* YbRh2Si2 [I4/mmm], (103) surface, ending in Rh over Si: DFT-r2SCAN Δz of surface Rh (positive away from the slab center) -0.18 Å
* LaY0.25In0.75O3 [Pnma], random alloy: DFT-r2SCAN volume 14 A^3/atom
* AlSiTe3 [P-31m]: r2SCAN+rVV10 monolayer ionization potential 5.62 eV, electron affinity of the monolayer 3.94 eV, layer height h from lowest to highest nucleus 3.53 Å, lattice strain on going from bulk to free-standing monolayer 0.0 %, repeat distance per layer in the bulk 7.15 Å, nearest atom-pair distance across the interlayer gap 4.13 Å
* Se4Tl3V [I-43m], thallium antisite on the selenium site (Tl_Se): r2SCAN+rVV10 with HSE06 band edges ZPL position for electron capture by a center of charge +2 1.22 eV, Franck–Condon shift for electron capture at charge +2 0.23 eV, average phonon energy for electron capture in charge state +2 23 meV, classical activation energy for non-radiative electron capture by a centre of charge +2 1.09 eV, PL peak position for radiative electron capture by the +2 charge state 0.99 eV, spectral width of the emission at T = 300 K (e⁻ capture, initial q = +2) 0.26 eV